Simulation summary

MnCrAlB2 in C2/m, #12 by DFT (PBEsol) → density of states within about 0.4 eV of the Fermi level 0.472 states/eV per atom, shear modulus (Hill average) 181.6 GPa, Young's modulus (Hill average) 437.7 GPa, highest zone-centre vibration of the computed cell 919.9 cm⁻¹, energy of mixing from Mn2AlB2 and Cr2AlB2 in the Cmmm structure -8.949 meV/atom, Poisson's ratio (Hill average) 0.205
Sc2PS in P4/mmm by DFT (PBEsol) → density of states within about 0.4 eV of the Fermi level 0.355 states/eV per atom, shear modulus (Hill average) 73.83 GPa, Young's modulus (Hill average) 180.5 GPa, highest zone-centre vibration of the computed cell 351.7 cm⁻¹, Poisson's ratio (Hill average) 0.222, longitudinal speed of sound in a polycrystal 7.556 km/s
Gd2Co2Si5Ge in Amm2 by DFT (PBEsol) → density of states within about 0.4 eV of the Fermi level 0.373 states/eV per atom, spin polarisation near the Fermi level -16.10 %, shear modulus (Hill average) 75.48 GPa, Young's modulus (Hill average) 189.3 GPa, highest zone-centre vibration of the computed cell 435.4 cm⁻¹, largest spin moment on one atom 6.921 μB
TaCo2Ga in I4/mmm, #139 by HSE03 → density of states within about 0.4 eV of the Fermi level 0.266 states/eV per atom, spin polarisation near the Fermi level 11.10 %, largest spin moment on one atom 1.337 μB
RuPt2 in C2/m, #12 by HSEsol → density of states within about 0.4 eV of the Fermi level 0.831 states/eV per atom
CdHgO2 in Pmmn by DFT-LDA → density of states within about 0.4 eV of the Fermi level 0.340 states/eV per atom, highest zone-centre vibration of the computed cell 395.8 cm⁻¹
D1a MoNi4 by HSE06 hybrid DFT → density of states within about 0.4 eV of the Fermi level 0.592 states/eV per atom
Si3Sb4 in P6_3/m, #176 by BEEF-vdW (remark: doubtful) → density of states within about 0.4 eV of the Fermi level 0.337 states/eV per atom